DFT results

## half-OH, half-H terminated Si(100)-(2×1) surface (one of each per dimer, every OH on the same side of the row), etch step (*Si)2(*SiH)Si(OH) + HF(g) → (*Si)2(*SiH)SiF + H2O(g) (HF replacing OH), periodic surface cell, 1.18 nm² in area
transition-state theory on ωB97M-V//r2SCAN+rVV10 results
remark: r2SCAN+rVV10 missed its lab check on barriers
log10 of the rate of crossing the barrier in s⁻¹ (from the gas at 1 Torr, per free site, 250 °C): -0.4
log10 of the rate of crossing the barrier in s⁻¹ (from the gas at 1 Torr, per free site, 600 °C): 0.5
log10 of the rate constant of crossing the barrier in s⁻¹ (from the adsorbed state, 25 °C): -2.5
log10 of the rate constant of crossing the barrier in s⁻¹ (from the adsorbed state, 250 °C): 3.7
log10 of the rate constant of crossing the barrier in s⁻¹ (from the adsorbed state, 600 °C): 7.0

## otherwise hydrogen-terminated Si(001) 2x1 surface, reaction AsH3(g) → AsH2* + H* (dissociative adsorption) at the two atoms of one dimer (bare Ge and bare Ge), slab model with a 2.36 nm² lateral cell
transition-state theory on RPBE//r2SCAN+rVV10 results
remark: r2SCAN+rVV10 missed its lab check on barriers
log10 of the rate of crossing the barrier in s⁻¹ (from the gas at 1 Torr, per free site, 400 °C): -1.1
log10 of the rate of crossing the barrier in s⁻¹ (from the gas at 1 Torr, per free site, 600 °C): -0.2
log10 of the rate of crossing the barrier in s⁻¹ (from the gas at 1 Torr, per free site, 800 °C): 0.4
log10 of the rate of crossing the barrier in s⁻¹ (from the gas at 1 Torr, per free site, 1000 °C): 0.8

## Cl-covered Ge(110), reaction SiH4(g) + Cl* → H* + SiH3Cl(g) (exchange with a surface group; the two bonds swap partners) at a surface Ge atom, 1.36 nm² cell
transition-state theory on RPBE//r2SCAN+rVV10 results
remark: not checked against measurements; includes the strain of a crowded layer
log10 of the rate of crossing the barrier in s⁻¹ (from the gas at 1 Torr, per free site, 300 °C): -18.5
log10 of the rate of crossing the barrier in s⁻¹ (from the gas at 1 Torr, per free site, 400 °C): -15.4
log10 of the rate of crossing the barrier in s⁻¹ (from the gas at 1 Torr, per free site, 500 °C): -13.0

## amorphous SiO$_{2}$ with 4.1 F/nm², ligand transfer F* + SiHCl(CH3)2 → Cl* + SiHF(CH3)2, which hands Cl to a top Si atom (originally bonded to 3 O and 1 F), periodic surface cell, 1.45 nm² in area
transition-state theory on ωB97M-V//r2SCAN+rVV10 with a CCSD(T) cluster correction results
remark: r2SCAN+rVV10 missed its lab check on barriers; one patch of a glass that a learned potential made
log10 of the rate of crossing the barrier in s⁻¹ (from the gas at 1 Torr, per free site, 150 °C): -18.8
log10 of the rate of crossing the barrier in s⁻¹ (from the gas at 1 Torr, per free site, 250 °C): -15.2
log10 of the rate of crossing the barrier in s⁻¹ (from the gas at 1 Torr, per free site, 350 °C): -12.7
log10 of the rate constant of crossing the barrier in s⁻¹ (from the adsorbed state, 150 °C): -12.0
log10 of the rate constant of crossing the barrier in s⁻¹ (from the adsorbed state, 250 °C): -7.5
log10 of the rate constant of crossing the barrier in s⁻¹ (from the adsorbed state, 350 °C): -4.4

## H-covered 3C-SiC(001)-2×1, reaction CH3(g) + H* → CH4(g) (abstraction by a radical) at a surface Si atom, slab model with a 1.52 nm² lateral cell
transition-state theory on HSE06-D3(BJ)//r2SCAN+rVV10 results
remark: r2SCAN+rVV10 missed its lab check on barriers
log10 of the rate of crossing the barrier in s⁻¹ (from the gas at 1 Torr, per free site, 1100 °C): 4.0
log10 of the rate of crossing the barrier in s⁻¹ (from the gas at 1 Torr, per free site, 1350 °C): 4.1
log10 of the rate of crossing the barrier in s⁻¹ (from the gas at 1 Torr, per free site, 1600 °C): 4.2

## β-Si$_{3}$N$_{4}$(0001) surface terminated with 6.0 F and 6.0 NH per nm², ligand transfer F* + BCl3 → Cl* + BFCl2, which hands Cl to a top Si atom (originally bonded to 3 N and 1 F), periodic surface cell, 1.50 nm² in area
transition-state theory on rev-vdW-DF2//r2SCAN+rVV10 results
remark: r2SCAN+rVV10 missed its lab check on barriers
log10 of the rate of crossing the barrier in s⁻¹ (from the gas at 1 Torr, per free site, 150 °C): -14.2
log10 of the rate of crossing the barrier in s⁻¹ (from the gas at 1 Torr, per free site, 250 °C): -11.3
log10 of the rate of crossing the barrier in s⁻¹ (from the gas at 1 Torr, per free site, 350 °C): -9.3
log10 of the rate constant of crossing the barrier in s⁻¹ (from the adsorbed state, 150 °C): -6.5
log10 of the rate constant of crossing the barrier in s⁻¹ (from the adsorbed state, 250 °C): -3.1
log10 of the rate constant of crossing the barrier in s⁻¹ (from the adsorbed state, 350 °C): -0.8

## β-ZrF4(-111), ligand transfer F* + SiCl4 → Cl* + SiFCl3, which hands Cl to a top Zr atom (originally bonded to 6 F), 1.80 nm² cell
transition-state theory on RPBE//r2SCAN+rVV10 results
remark: r2SCAN+rVV10 missed its lab check on barriers
log10 of the rate of crossing the barrier in s⁻¹ (from the gas at 1 Torr, per free site, 150 °C): -17.0
log10 of the rate of crossing the barrier in s⁻¹ (from the gas at 1 Torr, per free site, 250 °C): -13.6
log10 of the rate of crossing the barrier in s⁻¹ (from the gas at 1 Torr, per free site, 350 °C): -11.3